The N-Sc pair (N_i–Sc_Al) in AlN (charge +1, spin 1, about Cs symmetry, nucleus: N with 4 Al at 1.84 to 1.91 Å, 2.72 Å from the atom with the most spin, mean of 2 alike) was studied in r2SCAN on HSE06 geometries (remark: in a test radical the isotropic part was over 25% off the all-electron value), where its ¹⁴N Fermi contact hyperfine constant equals 3.17 MHz and its ¹⁴N dipolar HFCC A_dip (A∥ = A_iso + 2A_dip) equals 1.00 MHz.